compound & symmetry & case & theory & remark & E(α = 1 μm⁻¹) [eV] \\
\hline
tungsten(IV) sulfide & P-62c & gap: HSE06, wavelength: 589, thickness: 500 & r2SCAN+rVV10 with independent particles and HSE06's gap, where absorption reaches 1 per μm & by direct transitions alone, 0.62 eV above the indirect gap & 2.42 \\
Rb3MgTiBr9 & P6322 & - & r2SCAN with independent particles and HSE06's gap, where absorption reaches 1 per μm & - & 2.92 \\
Sn$_{23}$O$_{44}$ & P2/m & gap: G0W0, wavelength: 589, thickness: 500 & r2SCAN with independent particles and G0W0's gap, where absorption reaches 1 per μm & by direct transitions alone, 1.91 eV above the indirect gap & 3.90 \\
sodium metaniobate & R-3 & gap: HSE06, wavelength: 589, thickness: 500 & r2SCAN with independent particles and HSE06's gap, where absorption reaches 1 per μm & by direct transitions alone, 0.03 eV above the indirect gap & 5.67 \\
Mg$_2$AsI$_3$Br$_4$ & P-3 & - & r2SCAN with independent particles and HSE06's gap, where absorption reaches 1 per μm & by direct transitions alone, 0.07 eV above the indirect gap & 3.36 \\
aluminium antimonate & Cmm2 & gap: G0W0, wavelength: 589, thickness: 500 & r2SCAN with independent particles and G0W0's gap, where absorption reaches 1 per μm & 1.96 eV above the gap & 4.26 \\
Au$_3$GdO$_6$ & P-3m1 & gap: HSE06, wavelength: 589, thickness: 500 & r2SCAN with independent particles and HSE06's gap, where absorption reaches 1 per μm & by direct transitions alone, 0.44 eV above the indirect gap & 3.57 \\
YCuO3 & Pnma & - & r2SCAN+U+rVV10 with independent particles and r2SCAN+U+rVV10's gap, where absorption reaches 1 per μm & by direct transitions alone, 0.25 eV above the indirect gap & 0.83 \\